Formula, System, Theory, Remark, IR band intensity per simulation cell (electric field along the surface normal) [km/mol]
alpha-cristobalite SiO2 (101) surface carrying 4.9 × 10¹⁴ single silanols/cm², "band of the O-H stretch of hydrogen-bonded OH bonded to Hf and Si (one mode per cell) at the reacting site before the step O-HfCl3* + H → O-HfCl2* + HCl (earlier: HfCl4 binds at O-H and loses Cl as HCl), 1.6 nm² cell", r2SCAN+rVV10, not checked against measurements, 0.2
"4H-SiC(0001), with one H on each top Si atom", "band of the symmetric Hf-N stretch of N bonded to two C and Hf (mixed with the rock of CH3 bonded to N; symmetric N-C stretch of CH3 bonded to N; one mode per cell) at the reacting site after the step Si-H* + Hf(NMe2)4 → Si-Hf(NMe2)3* + HNMe2, 1.0 nm² cell", r2SCAN+rVV10, not checked against measurements; the product may have lower forms, 1.3
pristine Rh(111) slab, "band of the symmetric Rh-C stretch of CH bonded to two C and Rh (mixed with the skeletal bend at CH bonded to two C and Rh; 2 modes per cell) at the reacting site before the step C5H5* + H* → CpH (earlier: CpH dissociates at a bond to H), 1.0 nm² cell", PBEsol, not checked against measurements, 1.1
hydroxyl-terminated monoclinic HfO2(-111) with 2.3 terminal and 2.3 bridged OH per nm², "band of the S-C stretch of CH2 bonded to C and S (one mode per cell) at the reacting site after the step OH* + EtSH → SEt* + H2O, 1.3 nm² cell", PBEsol, not checked against measurements; the product may have lower forms, 0.0